Calculated properties

strontium orthosilicate (space group No. 70), (111) surface, Sr-terminated, with O beneath by DFT (r2SCAN) => specific surface energy 0.76 J/m²
hafnon (hafnium silicate), pair made of a Si antisite on the Hf site and B at the Si position by hybrid DFT (HSE06) (remark: the host may rearrange around B_Si–Si_Hf(+2); shallow levels aren't counted) => upper limit of the stable charge-state range 2 e